{"formula": "BaRh2B2", "sg": "I4/mmm", "xc": "r²SCANh", "magnetic moment per atom [μB per atom]": 0.0}